DFT results

At the PBEsol on HSE06 geometries level, Cu substituting for Si (Cu_Si) in 4H-SiC (4H polytype, charge 0, spin 3/2, on the hexagonal site of Si, about C3v symmetry, nucleus: Si with 4 C at 1.86 to 1.89 Å, 3.09 Å from the atom with the most spin, mean of 6 alike) shows a N↑ − N↓ in the atom's Voronoi cell of 0.018 electrons.

According to DD-PBE0 on HSE06 geometries, Ti substituting for Hf (Ti_Hf) in m-HfO₂ (charge +1, spin 1/2, about C1 symmetry, nucleus: Ti with 7 O at 1.88 to 2.24 Å, part of the defect, 2.07 Å from the atom with the most spin) has a N↑ − N↓ in the atom's Voronoi cell of -0.034 electrons.

At the DFT-HSE06 level, N on O's site next to a vacancy of O in Si2N2O (space group Cmc21) (charge +2, spin 1/2, about Cs symmetry, nucleus: Si with 1 O at 1.62 Å and 3 N at 1.72 to 1.73 Å, 3.22 Å from the atom with the most spin, mean of 2 alike) shows a N↑ − N↓ in the atom's Voronoi cell of 0.000 electrons.

According to DD-PBE0 on HSE06 geometries, a Si vacancy (V_Si) in HfSiO₄ (space group I4₁/amd) (charge -3, spin 1/2, about Cs symmetry, nucleus: Si with 4 O at 1.62 to 1.63 Å, 3.73 Å from the atom with the most spin) (remark: this charge is never the stable one) has a N↑ − N↓ in the atom's Voronoi cell of 0.009 electrons.

At the DD-PBE0 on HSE06 geometries level, C on Si's site next to Pt on Si's site in diamond cubic Si (space group Fd-3m) (charge -1, spin 1/2, about Cs symmetry, nucleus: Pt with 1 C at 2.19 Å and 3 Si at 2.34 to 2.40 Å, part of the defect and with the most spin) shows a N↑ − N↓ in the atom's Voronoi cell of 0.219 electrons.

At the r2SCAN on HSE06 geometries level, S substituting for N (S_N) in beta-Si₃N₄ (charge -2, spin 1/2, on the N site with 3 Si at a mean 1.74 Å, about C1 symmetry, nucleus: Si with 4 N at 1.69 to 1.75 Å, 5.46 Å from the atom with the most spin) (remark: this charge is never the stable one) shows a N↑ − N↓ in the atom's Voronoi cell of 0.005 electrons.

At the r2SCAN on HSE06 geometries level, the C-Mg pair (C_O–Mg_Si) in low quartz (SiO₂) (charge -1, spin 1/2, about C1 symmetry, nucleus: Si with 3 O at 1.63 to 1.65 Å and 1 C at 1.79 Å, 1.79 Å from the atom with the most spin) shows a N↑ − N↓ in the atom's Voronoi cell of 0.051 electrons.

According to DFT-HSE06, a Fe interstitial defect (Feᵢ) in GaN (charge +1, spin 3/2, about C3v symmetry, nucleus: Fe with 3 N at 2.11 Å and 6 Ga at 2.29 to 2.53 Å, part of the defect and with the most spin) has a N↑ − N↓ in the atom's Voronoi cell of 2.775 electrons, a PAW-sphere s spin population of the atom of 0.014 electrons, a p-orbital spin population in the atom's PAW sphere of 0.025 electrons and a d-orbital spin population in the atom's PAW sphere of 2.692 electrons.